Computed values

At the r²SCAN+rVV10//rev-vdW-DF2 level, MoOCl4* + Si* → MoOCl3* + SiCl* on Mo(321) (remark: the same calculation in rev-vdW-DF2 missed its lab check; close to its periodic image, so may depend on the cell's size; only an estimate, as no saddle converged; further bonds break past the saddle) shows an activation barrier from the separately adsorbed reactants of 0.30 eV.
According to rev-vdW-DF2, cyclo[C(C(CH2)2)CH(O)CHC(CH2)CHCH]* + O* → cyclo[C(C(CH2)2)CH(O)CHC(CH)CHCH]* + OH* on Ru(0001) (remark: this method missed its lab check) has an activation barrier from the separately adsorbed reactants of 1.99 eV.
According to r²SCAN+rVV10//rev-vdW-DF2, CHCHCHCHC* + O* → CCHCHCHC* + OH* on Ir(211) (remark: the same calculation in rev-vdW-DF2 missed its lab check; the barrier may be far too high, as the path may not begin at the reactant's lowest pose) has an activation barrier from the separately adsorbed reactants of 1.41 eV.
According to r²SCAN+rVV10//rev-vdW-DF2, the reaction Rh(EtCp)(chd)* + O* → Rh(EtCp)* + cyclo[CH(O)CH2CH2CHCHCH]* on Rh(111) (chd: 1,3-cyclohexadiene) (remark: the same calculation in rev-vdW-DF2 missed its lab check; the path may rise further; only an estimate, as no saddle converged; the slab's lower magnetic state isn't used) has an activation barrier from the separately adsorbed reactants of 0.80 eV.